{"formula": "otherwise adsorbate-free AlN(101̄0)", "case": "reaction Al(CH3)2* + H* → AlCH3* + CH4(g) (elimination from an adsorbed fragment; the group's CH3 leaves with the other site's H) at two bonded surface atoms (Al-H and N-Al(CH3)2), 1.23 nm² cell", "xc": "r2SCAN+rVV10", "remark": "the saddle covers only a later part of the step; the surface rearranged as it relaxed", "surface-normal dipole of the simulation cell at the TS minus that of the surface before reaction (positive outwards) [e Å]": 0.26}